Computed values

tetragonal CsScCl4 (P42/nmc), under biaxial strain of +1% in the (001) plane; PET-MAD-S 1.6 (machine-learned potential); volume 39.1 Å³ per atom
tetragonal Fe2Ni (I4/mmm); WC; volume 11.0 Å³ per atom
trigonal CoAuCu (P3m1), under 5 GPa; EAM (force field); volume 13.2 Å³ per atom
trigonal Cd3Be3S5Se (P3m1), uniaxial strain ε = +1% along [0001]; PET-MAD-S 1.6 (machine-learned potential); volume 20.2 Å³ per atom
orthorhombic Hf3Si3N8 (Imm2), under 16 GPa; LDA; volume 10.2 Å³ per atom
cubic Sr2TiPbO6 (Fm-3m); PBE; volume 13.7 Å³ per atom
SnGeSi2O8 (P321), P321 order with 0% unlike pairs; PBEsol; volume 18.2 Å³ per atom
orthorhombic MnWB2 (Amm2); PET-OMat-S (machine-learned potential); volume 9.5 Å³ per atom